{"compound": "rock-salt MgO", "system": "pair made of a vacancy on the magnesium sublattice and a scandium dopant on a magnesium site (V_Mg–Sc_Mg), charge state +1, spin S = 1, roughly C2v local symmetry", "method": "r2SCAN on HSE06 geometries", "remark": "HSE06, which gave the structure, may spread the hole too far", "total magnesium spin population [electrons]": -0.04, "total oxygen spin population [electrons]": 2.04, "total scandium spin population [electrons]": 0.00}
{"compound": "(101) surface of α-cristobalite SiO2 with 4.9 Q³ silanols/nm²", "system": "band of the bend of OH bonded to Ru (one mode per cell) at the reacting site after the step O-Ru(C5H5)* + H2O → O-Ru(OH)* + CpH (earlier: RuCp2 binds at O-H and loses Cp as CpH), cell area 1.6 nm²", "method": "DFT (PBEsol)", "remark": "such values missed their lab check in r2SCAN+rVV10; the product may have lower forms", "harmonic frequency [cm⁻¹]": 853}
{"compound": "cubic diamond (C)", "system": "pair made of hydrogen at an interstitial site and a substitutional sulfur impurity (H_i–S_C), charge 0, spin 1/2, about Cs symmetry, nucleus: H with 1 S at 1.28 Å, part of the defect, 1.28 Å from the atom with the most spin", "method": "DD-PBE0 on HSE06 geometries", "isotropic component of the ¹H hyperfine tensor [MHz]": -6.27, "¹H anisotropic hyperfine constant b (A∥ = a + 2b) [MHz]": 5.28, "Voronoi spin population of the atom [electrons]": 0.017}
{"compound": "monoclinic ZrO2", "space_group": "P21/c", "system": "Sc on Zr's site next to interstitial H, charge -1, spin 1/2, about C1 symmetry, nucleus: Zr with 7 O at 2.13 to 2.26 Å, with the most spin", "method": "DD-PBE0 on HSE06 geometries", "remark": "hardly checked against measurements for such a metal; this charge is never the stable one; the orbital term is left out, and may be large; the isotropic part lacks core polarization", "⁹¹Zr anisotropic hyperfine coupling constant b (A∥ = a + 2b) [MHz]": -10.9}